compound, system, theory, remark, Hirshfeld moment of Ga [μB], net spin moment [μB]
single Ga atom on a pristine graphene monolayer without a substrate, where it lands, r2SCAN+rVV10, the spin state depends on the k-mesh, 0.00, 0